DFT results

Y4Au5In in P4/mmm by DFT (r2SCAN) → ε2 at 0.5 eV excluding the intraband (Drude) term 76, ε2 at 0.75 eV excluding the intraband (Drude) term 55, ε2 at 1 eV excluding the intraband (Drude) term 31, ε2 at 1.25 eV excluding the intraband (Drude) term 26, ε2 at 1.5 eV excluding the intraband (Drude) term 17, ε2 at 2 eV excluding the intraband (Drude) term 12